Computed values

crystal  symmetry  case  functional  remark  substitution energy [eV]
ordered BeSe₀.₅Te₀.₅  I4̄2d, no. 122  P substitutional on Te (PTe), 1 of 16 replaced  PET-OMat-S (machine-learned potential)  -  0.19
hexagonal barium titanium oxide  P6₃/mmc, no. 194  Zr substitutional on Ti (ZrTi) (site 1 of 2), 1 of 6 replaced  DFT-HSE06  doubtful: it includes the strain energy of another functional's geometry  -0.94
Zr₂PtNiGe₄  Pm, no. 6  Sb substitutional on Ge (SbGe) (next to 2 Ni and 1 Pt), 1 of 16 replaced  PET-OMAD-S (machine-learned potential)  -  0.30
Pt7Al  Fm-3m  Ga substituting for Al, 1 in 4  DFT-PBEsol  -  0.89
Cu3Au-type Pt₃In  -  Fe substitutional on Pt (FePt), 1 of 24 replaced  DFT-PBEsol  -  0.39
MgCu2SiS4  Pmn21  B substituting for Si, 1 in 4  PBEsol+D3(BJ)  doubtful: it includes the strain energy of another functional's geometry  1.21
Cu₄Zn₈Sn  C2/m, no. 12  Hg substitutional on Zn (HgZn) (14-fold site), 1 of 16 replaced  DFT (LDA)  doubtful: it includes the strain energy of another functional's geometry  0.26
V2MoAl  P42/mmc  Ta substituting for Mo, 1 in 8  MACE-MPA-0 (machine-learned potential)  -  0.02
Au₃In₃BiSb₂  P3m1, no. 156  Hg substitutional on Au (HgAu) (next to 4 In and 4 Sb), 1 of 12 replaced  r²SCAN+SOC  doubtful: it includes the strain energy of another functional's geometry  0.64
Mg3Nb6O11  P-3m1  P substituting for O (next to 1 Mg and 3 Nb), 1 in 22  DFT-PBEsol  -  5.20
AuSnInSe3  Cmcm  Bi substituting for Sn, 1 in 6  DFT (LDA)  doubtful: it includes the strain energy of another functional's geometry  0.67
rock-salt niobium(IV) carbide  Fm3̄m, no. 225  Si substitutional on Nb (SiNb), 1 of 16 replaced  PET-MAD-S 1.6 (machine-learned potential)  -  3.22
anti-NiAs-type niobium mononitride  -  La substitutional on Nb (LaNb), 1 of 18 replaced  r²SCAN+rVV10  doubtful: it includes the strain energy of another functional's geometry  2.29
LaAuPb  Cmc2₁, no. 36  Y substitutional on La (YLa), 1 of 8 replaced  PET-OMat-S (machine-learned potential)  -  0.31
Mg₂Ir₅B₂Ge  P4/mbm, no. 127  Ga substitutional on B (GaB), 1 of 8 replaced  DFT-PBEsol  -  2.19
indium germanate  Fd3̄m, no. 227  P substitutional on O (PO) (2-fold site), 1 of 28 replaced  DFT-HSE06  doubtful: it includes the strain energy of another functional's geometry  6.78
CaFeSbO₅  C2/c, no. 15  Ni substitutional on Fe (NiFe), 1 of 4 replaced  r²SCAN+rVV10  -  2.08
FrRbCu₂Te₂  Cm, no. 8  Mn substitutional on Cu (MnCu) (site 1 of 2), 1 of 12 replaced  DFT-r2SCAN  -  0.57
LaNi2In  P63/mmc  Sr substituting for La, 1 in 8  r²SCAN+SOC  doubtful: it includes the strain energy of another functional's geometry  0.76
CsKZnSn  P2₁/m, no. 11  Ge substitutional on Sn (GeSn), 1 of 8 replaced  TM  doubtful: it includes the strain energy of another functional's geometry  0.20
BiSbTe  Pnma  Sn substituting for Sb, 1 in 8  DFT (LDA)  doubtful: it includes the strain energy of another functional's geometry  0.13
Y2BiTe  R-3m  I substituting for Te, 1 in 7  DFT-PBEsol  -  1.04
FeAl₃Si₂  I4cm, no. 108  Co substitutional on Fe (CoFe), 1 of 4 replaced  MS1  doubtful  -0.18
Sn₃Ge₂Si₇  P3m1, no. 156  Pb substitutional on Sn (PbSn) (site 3 of 3), 1 of 9 replaced  DFT-r2SCAN  -  0.66
NiAl2O4  I41/amd  Au substituting for Ni, 1 in 4  WC  doubtful: it includes the strain energy of another functional's geometry  2.92
Fe3CoPtNi3  P4mm  Cu substituting for Ni (next to 4 Fe, 4 Ni and 4 Pt), 1 in 12  DFT-r2SCAN  -  0.07
Ca₂Sn₃O₈  C2/m, no. 12  Ga substitutional on Sn (GaSn) (site 1 of 2), 1 of 6 replaced  DFT-PBEsol  -  1.70
PuIr₂  Fd3̄m, no. 227  Hf substitutional on Pu (HfPu), 1 of 8 replaced  DFT (LDA)  doubtful: it includes the strain energy of another functional's geometry  0.15
Ga₄NPAs₂  Pmm2, no. 25  O substitutional on N (ON), 1 of 4 replaced  DFT-PBEsol  -  -2.18
yttrium tetraboride  P4/mbm, no. 127  P substitutional on B (PB) (site 1 of 3), 1 of 32 replaced  PET-MAD-S 1.6 (machine-learned potential)  -  3.58
MgMnSn  P4/nmm, no. 129  Cd substitutional on Mg (CdMg), 1 of 8 replaced  DFT (LDA)  doubtful: it includes the strain energy of another functional's geometry  0.50
gold  -  substitutional Sc dopant (ScAu), 1 of 27 replaced  DFT-PBEsol  -  -2.35